DFT results

MnCu3Al6 in No. 156, (11-20) facet, t_film = 8.2 Å | r²SCAN | WF: 4.54 eV